First-principles data

* Ce-alloyed polar Pca2₁ Hf0.5Zr0.5O2 with Ce on 6.25% of cation sites, (001) film at -3% biaxial strain, one quasi-random Hf15Zr15Ce2O64 cell: r2SCAN+rVV10 mean Z* of Ce 5.54 e, mean Z* of Hf 5.28 e, mean Z* of Zr 5.38 e, mean Z* of O -2.67 e
* HfO2 in the polar orthorhombic Pca2_1 structure with Ce replacing 6.25% of the cations, the dopants filling adjacent (001) cation planes of the polar phase in turn, stress-free, Hf30Ce2O64 cell: r2SCAN+rVV10 mean Z* of Ce 5.46 e, mean Z* of Hf 5.24 e, mean Z* of O -2.63 e
* Ce-alloyed polar Pca2₁ HfO2 with Ce on 12.5% of cation sites, (001) film at 0% biaxial strain, one quasi-random Hf28Ce4O64 cell: r2SCAN+rVV10 mean Z* of Ce 5.49 e, mean Z* of Hf 5.27 e, mean Z* of O -2.65 e